{"formula": "K2V(CO3)(PO4)", "sg": "P21/m", "xc": "r2SCAN+U", "computed E_gap [eV]": 1.67}